Simulation summary

vanadium sesquisulfide (V2S3) [R-3c], (10-11) surface plane, t_film = 9.3 Å | r2SCAN meta-GGA | E_vac − E_F 5.36 eV
MnFe2Pd4Ni5 [P4/mmm], copper replacing manganese (CuMn), 1 in every 4 substituted | DFT (PBEsol) | a-axis length 3.690 Å | unit-cell parameter c 10.77 Å | mean dopant–neighbour distance over the 12 closest atoms 2.521 Å | atomic volume change ΔΩ/Ω_0 -0.264 %
Ba2CuSn3 [Fmmm], neutral Cu vacancy, 24-atom cell | SOGGA | density of states within about 0.4 eV of the Fermi energy 0.496 states/eV per atom
plutonium oxyfluoride (PuOF) [P4/nmm], (100) surface plane, t_film = 7.8 Å | r2SCAN+SOC (remark: doubtful: it includes the strain energy of another functional's geometry) | surface energy σ 0.91 J/m²
Zr2CoGa3 [P6_3/mmc], (10-10) surface plane, t_film = 9.0 Å | EV93 | density of states within about 0.2 eV of the Fermi energy 0.942 states/eV per atom
PuOs2Si2 [I4/mmm], (100) surface, 6.1 Å film | DFT (PBEsol) | surface energy σ 2.53 J/m²
ZrTeS4 [P2/m], sheet, 3-layer-thick film | r2SCAN+D3(BJ) | ionization potential (IP) 6.12 eV
InGa2AsSb2 [Cm], (010) surface plane, t_film = 6.5 Å | HSEsol | theoretical smallest direct gap 1.111 eV
lanthanum lutetium oxide (LaLuO3) [R-3], (0001) surface plane, t_film = 10.2 Å | HSE06 hybrid DFT | theoretical smallest direct gap 3.127 eV [experiment: bulk LaLuO3 (perovskite, Pnma): optical gap 5.6 eV]
Mg3Al2Si3O12 [Ia-3d], neutral Al-on-Si antisite, 80-atom cell | PBEsol+D3(BJ) | net spin magnetisation per cell 1 μ_B | maximum atom-resolved spin moment 0.092 μ_B
Y6Al2N [Fm-3m], neutral missing nitrogen atom (VN), 36-atom cell, chemical potentials of the pure elements | r2SCAN+D3(BJ) | defect formation energy 4.48 eV
AgCrTe2 [R-3m] | r2SCAN meta-GGA | density of states within about 0.2 eV of the Fermi energy 0.073 states/eV per atom | spin polarisation near the Fermi level 87.04 % | maximum atom-resolved spin moment 3.259 μ_B
ScZr2Zn3 [P4/mmm], (101) surface plane, t_film = 12.4 Å | vdW-DF (remark: doubtful: it includes the strain energy of another functional's geometry) | surface energy σ 1.78 J/m²
Al8AsP3Sb4 [C2] | r2SCAN meta-GGA (remark: doubtful) | electron effective mass 0.33 mₑ
pyrochlore Tl2Pt2O7 | HSE06 hybrid DFT | theoretical largest E_g near the Fermi energy 1.969 eV | theoretical ε(lowest unoccupied) − ε(highest occupied) 1.969 eV
Mo2Cr3C2 [C2/m] | r2SCAN meta-GGA | a-axis length 8.460 Å | b 2.862 Å | unit-cell parameter c 6.625 Å | density 8.454 g/cm^3 | mean nearest-neighbour (NN) spacing 2.096 Å | lattice angle β of the conventional cell 114.4 degrees
InGa4P2As3 [I-4m2], (100) surface plane, t_film = 6.0 Å | HISS | theoretical smallest direct gap 1.576 eV
Cd2TaNbO7 [Cm] | optB88-vdW | electron effective mass 0.73 mₑ
Fe4Ir2GaGe [P-4m2], lead replacing gallium (PbGa), 1 in every 4 substituted | DFT (PBEsol) | density of states within about 0.4 eV of the Fermi energy 0.645 states/eV per atom | spin polarisation near the Fermi level -23.20 % | maximum atom-resolved spin moment 2.837 μ_B
Nb2Mo2S3Se5 [P3m1], chromium replacing niobium (CrNb) (site 2 of 2), 1 in every 6 substituted | TM | density of states within about 0.4 eV of the Fermi energy 0.360 states/eV per atom | spin polarisation near the Fermi level -20.10 % | net spin magnetisation per cell 1.889 μ_B | maximum atom-resolved spin moment 2.033 μ_B
zirconium disilicide (ZrSi2) [C2/c], cobalt replacing silicon (CoSi) (next to 2 Si and 6 Zr), 1 in every 20 substituted | r2SCAN meta-GGA | substitutional energy 1.01 eV
KFeF3 [Pm-3m], O substituting for F, 16.7% O | r2SCAN+rVV10 (remark: doubtful: the result may have an error that comes from the set-up or the analysis) | maximum atom-resolved spin moment 3.748 μ_B
Zr4AuGe [P4/mcc], (101) surface plane, t_film = 8.4 Å | r2SCAN meta-GGA | density of states within about 0.2 eV of the Fermi energy 0.948 states/eV per atom
θ-CuGa2 | HSE06 hybrid DFT | density of states within about 0.2 eV of the Fermi energy 0.202 states/eV per atom | mean Fermi speed 13.91 10⁵ m/s